Calculated properties

τ-Co₂₀Al₃B₆, Br on the B site, 1/6 substitution by DFT-PBEsol → ΔE_sub 4.45 eV